DFT results

Al/Al(111), single adatom at an A-type step with alternating Al and Ti edge atoms by RPBE (remark: the same calculation in r2SCAN+rVV10 missed its lab check on metal adatoms; the slab's magnetism may be an artefact; the added element's arrangement is assumed) → adsorption energy at the step's foot, from the free atom (negative if bound) -3.247 eV
Nb monomer at a close-packed step on V(110) by r2SCAN+rVV10 (remark: this method missed its lab check on metal adatoms) → adsorption energy at the step's foot, from the free atom (negative if bound) -6.376 eV